Computed values

crystal, symmetry, case, functional, remark, "resistivity times mean free path, ρλ (along c) [10⁻¹⁶ Ω m²]"
NbTiHfN3, I4mm, -, r2SCAN, -, 86.15
GaPt4Si, P4/mmm, -, r2SCAN, -, 17.23
CaMgSi2Al, I-4m2, on the lattice of CaMgGa2Al, r2SCAN, -, 8.884
RhSrP, P63/mmc, -, r2SCAN, doubtful, 103.3
PdMoTi4, P4/mmm, -, r2SCAN, -, 20.18
InAg2Au3, P-6m2, -, PBEsol, -, 12.85
ZrNbW2Ge2, P4mm, -, r2SCAN, -, 20.73
ZnHf2Mg, P4mm, -, PBEsol, doubtful: two programs disagree under PBEsol, 22.20